Calculated properties

zinc(II) selenide (ZnSe), B_{Se} by HSE06 hybrid DFT -> distance from the B atom to its nearest neighbour, Zn (charge -2) 2.02 Å, displacement of the B atom from the lattice site (charge -2) 0.07 Å